Simulation summary

Si(100)-(2×1), with one H on each dimer atom, reaction SiMe3(NMe2) → SiMe3* + NMe2* (opening one of the surface's Si-Si bonds; SiMe3(NMe2) = (dimethylamino)trimethylsilane), 1.18 nm² cell
functional: r2SCAN+rVV10
Si-Si separation at the saddle point (bond formed in the reaction): 2.64 Å
d_TS(N–Si) of the bond formed in the reaction: 1.85 Å
d_TS(Si–N) of the bond cleaved in the reaction: 2.30 Å
Si-Si distance at the transition state, for a bond that the reaction breaks: 3.63 Å
lower limit on the imaginary-mode wavenumber at the TS: 118 cm-1

fully strained Si0.5Ge0.5(001)-(2×1) on the Si lattice, H-covered, in-plane strain −2.0%, reaction Si2H6(g) + H* → SiH3* + SiH4(g) (exchange with a surface group; the molecule's Si atom gives one of its own H atoms to the leaving group, and takes the surface's) at a surface Si atom, 2.36 nm² cell
functional: r2SCAN+rVV10
remark: one random arrangement of the alloy
transition-state interatomic distance of the Si–Si bond made in the reaction: 3.07 Å
TS bond distance Si-H, shorter of the two bonds formed in the reaction: 1.57 Å
distance between Si and H at the transition state, the longer of two bonds the reaction forms: 2.28 Å
TS bond length of the Si–Si bond that is cleaved: 2.60 Å
TS bond length of the shorter of the two Si–H bonds that are cleaved: 1.51 Å
R(Si-H) in the transition-state geometry, longer of the two bonds broken: 1.81 Å